Calculated properties

Pca21-phase HfO2 doped with 12.5% Al and 6.25% Ti (cation-site basis) and containing 3.12% compensating O vacancies (O-site basis), zero stress, one Hf26Al4Ti2O62 SQS supercell, coherent switching path through the t-phase / r²SCAN+rVV10 (remark: the polar phase is strongly distorted; includes an atom's hop to another site; the tetragonal structure is distorted) / mean travel of the anions relative to the cations: 0.350 Å / effective charge of an anion over its travel: -1.92 e
polar orthorhombic (Pca21) ZrO2 with Gd on 3.12% of the cation sites, Ga on 3.12% of the cation sites and compensating vacancies on 1.56% of the O sites, stress-free, one quasi-random Zr30GdGaO63 cell, uniform polarization reversal with oxygen crossing the cation planes, through Pbcm / r²SCAN+rVV10 / mean travel of the anions relative to the cations: 0.733 Å / effective charge of an anion over its travel: -2.01 e
wurtzite Al0.67Sc0.33N with Ca on 12.5% of the cation sites and compensating vacancies on 4.17% of the N sites, σ = 0, Al26Sc16Ca6N46 SQS (one configuration), homogeneous P reversal, wurtzite → h-BN-like → inverted wurtzite / r²SCAN+rVV10 / mean travel of the anions relative to the cations: 0.761 Å / effective charge of an anion over its travel: -3.12 e
AlN (wurtzite), Hf content 18.8% of cation sites, compensating cation vacancies 6.25% of cation sites, σ = 0, Al36Hf9N48 SQS (one configuration), homogeneous P reversal, wurtzite → h-BN-like → inverted wurtzite / r²SCAN+rVV10 / mean travel of the anions relative to the cations: 1.029 Å / effective charge of an anion over its travel: -2.98 e
polar orthorhombic (Pca21) ZrO2 with Ge on 6.25% of the cation sites, with the dopants filling adjacent cation planes in turn, normal to the polar phase's c axis, stress-free, Zr30Ge2O64 cell, uniform polarization reversal with oxygen crossing the cation planes, through Pbcm / r²SCAN+rVV10 / mean travel of the anions relative to the cations: 0.813 Å / effective charge of an anion over its travel: -2.03 e
polar orthorhombic (Pca21) Hf0.5Zr0.5O2 with Ca on 3.12% of the cation sites and compensating vacancies on 1.56% of the O sites, (111) film at -2% biaxial strain, one quasi-random Zr16Hf15CaO63 cell, uniform polarization reversal through the tetragonal structure / r²SCAN+rVV10 (remark: the tetragonal structure is distorted) / mean travel of the anions relative to the cations: 0.551 Å / effective charge of an anion over its travel: -1.97 e
vacancy-compensated Ca-doped Pca2₁ HfO2, Ca on 3.12% of cation sites and vacancies on 1.56% of O sites, film orientation (001), biaxial strain -1%, one Hf31CaO63 SQS, switching path: uniform, via tetragonal / r²SCAN+rVV10 / mean travel of the anions relative to the cations: 0.549 Å / effective charge of an anion over its travel: -1.99 e
polar orthorhombic (Pca21) ZrO2 with Ca on 3.12% of the cation sites and compensating vacancies on 1.56% of the O sites, (001) film at 0% biaxial strain, one quasi-random Zr31CaO63 cell, uniform polarization reversal with the polar and spacer layers swapping roles / r²SCAN+rVV10 / mean travel of the anions relative to the cations: 0.537 Å / effective charge of an anion over its travel: -1.98 e
wurtzite AlN with Zn on 12.5% of the cation sites and Hf on 12.5% of the cation sites, stress-free, one quasi-random Al36Zn6Hf6N48 cell, uniform polarization reversal through the layered hexagonal structure / r²SCAN+rVV10 / mean travel of the anions relative to the cations: 1.129 Å / effective charge of an anion over its travel: -2.98 e
Pca21-phase Hf0.5Zr0.5O2 doped with 6.25% La and 6.25% Y (cation-site basis) and containing 3.12% compensating O vacancies (O-site basis), stress-free, single Hf14Zr14La2Y2O62 special quasirandom structure, collective polarization reversal through the Pbcm intermediate with oxygen crossing the cation planes / r²SCAN+rVV10 / mean travel of the anions relative to the cations: 0.782 Å / effective charge of an anion over its travel: -2.00 e
vacancy-compensated Mg-doped Pca2₁ ZrO2, Mg on 3.12% of cation sites and vacancies on 1.56% of O sites, film orientation (001), biaxial strain -3%, one Zr31MgO63 SQS, switching path: uniform, via tetragonal / r²SCAN+rVV10 / mean travel of the anions relative to the cations: 0.586 Å / effective charge of an anion over its travel: -2.07 e
polar orthorhombic (Pca21) ZrO2 with Ce on 6.25% of the cation sites, (111) film at -3% biaxial strain, one quasi-random Zr30Ce2O64 cell, uniform polarization reversal through the tetragonal structure / r²SCAN+rVV10 / mean travel of the anions relative to the cations: 0.598 Å / effective charge of an anion over its travel: -1.97 e
wurtzite AlN alloyed with Zn and W at 6.25% and 2.08% of the cation sites, respectively, σ = 0, Al44Zn3WN48 SQS (one configuration), homogeneous P reversal, wurtzite → h-BN-like → inverted wurtzite / r²SCAN+rVV10 / mean travel of the anions relative to the cations: 1.176 Å / effective charge of an anion over its travel: -2.98 e
Pca21-phase Hf0.5Zr0.5O2 doped with 6.25% Y and 3.12% Ce (cation-site basis) and containing 1.56% compensating O vacancies (O-site basis), stress-free, single Zr15Hf14Y2CeO63 special quasirandom structure, collective polarization reversal through the Pbcm intermediate with oxygen crossing the cation planes / r²SCAN+rVV10 / mean travel of the anions relative to the cations: 0.719 Å / effective charge of an anion over its travel: -2.04 e
polar o-phase of ZrO2 (Pca2_1) with Sn substituting 3.12% of the cations and 3.12% of the O sites left vacant without charge compensation, stress-free, single Zr31SnO62 special quasirandom structure, collective polarization reversal through the Pbcm intermediate with oxygen crossing the cation planes / r²SCAN+rVV10 / mean travel of the anions relative to the cations: 0.694 Å / effective charge of an anion over its travel: -2.08 e
La,Ta-codoped polar orthorhombic HfO2 (Pca2₁) with 12.5% La and 12.5% Ta on the cation sites, at zero stress, one Hf24La4Ta4O64 SQS realization, spatially uniform switching, roles of polar and spacer layers exchanged / r²SCAN+rVV10 (remark: the polar phase is strongly distorted) / mean travel of the anions relative to the cations: 0.452 Å / effective charge of an anion over its travel: -1.95 e
Y,Ta-codoped polar orthorhombic HfO2 (Pca2₁) with 6.25% Y and 6.25% Ta on the cation sites, zero stress, one Hf28Y2Ta2O64 SQS supercell, coherent switching path through the t-phase / r²SCAN+rVV10 / mean travel of the anions relative to the cations: 0.570 Å / effective charge of an anion over its travel: -1.95 e
lutetium-doped wurtzite Ga0.75Sc0.25N (4.17% of cation sites), σ = 0, Ga34Sc12Lu2N48 SQS (one configuration), homogeneous P reversal, wurtzite → h-BN-like → inverted wurtzite / r²SCAN+rVV10 / mean travel of the anions relative to the cations: 1.197 Å / effective charge of an anion over its travel: -3.00 e
vacancy-compensated Cr-doped Pca2₁ ZrO2, Cr on 6.25% of cation sites and vacancies on 1.56% of O sites, stress-free, single Zr30Cr2O63 special quasirandom structure, collective polarization reversal through the Pbcm intermediate with oxygen crossing the cation planes / r²SCAN+rVV10 / mean travel of the anions relative to the cations: 0.768 Å / effective charge of an anion over its travel: -2.03 e
Pca21-phase Hf0.5Zr0.5O2 doped with 3.12% Y and 3.12% Ga (cation-site basis) and containing 1.56% compensating O vacancies (O-site basis), stress-free, single Hf15Zr15YGaO63 special quasirandom structure, collective polarization reversal through the Pbcm intermediate with oxygen crossing the cation planes / r²SCAN+rVV10 / mean travel of the anions relative to the cations: 0.719 Å / effective charge of an anion over its travel: -2.02 e
vacancy-compensated Ga-doped Pca2₁ Hf0.5Zr0.5O2, Ga on 6.25% of cation sites and vacancies on 1.56% of O sites, biaxially strained (-1%) (001) film, single Hf15Zr15Ga2O63 SQS, coherent polarization reversal by exchange of the polar and nonpolar spacer layers / r²SCAN+rVV10 / mean travel of the anions relative to the cations: 0.505 Å / effective charge of an anion over its travel: -2.00 e
vacancy-compensated La-doped Pca2₁ Hf0.5Zr0.5O2, La on 6.25% of cation sites and vacancies on 1.56% of O sites, (111) film, -3% biaxial strain, Hf15Zr15La2O63 SQS cell, homogeneous polarization switching via Pbcm with O crossing the cation planes / r²SCAN+rVV10 / mean travel of the anions relative to the cations: 0.645 Å / effective charge of an anion over its travel: -2.03 e
polar orthorhombic (Pca21) Hf0.5Zr0.5O2 with Ge on 6.25% of the cation sites and uncompensated vacancies on 1.56% of the O sites, stress-free, one quasi-random Hf15Zr15Ge2O63 cell, uniform polarization reversal with the polar and spacer layers swapping roles / r²SCAN+rVV10 / mean travel of the anions relative to the cations: 0.493 Å / effective charge of an anion over its travel: -1.94 e
vacancy-compensated Sb-doped Pca2₁ Hf0.5Zr0.5O2, Sb on 6.25% of cation sites and vacancies on 1.56% of O sites, at zero stress, one Hf15Zr15Sb2O63 SQS realization, spatially uniform switching, roles of polar and spacer layers exchanged / r²SCAN+rVV10 / mean travel of the anions relative to the cations: 0.528 Å / effective charge of an anion over its travel: -1.91 e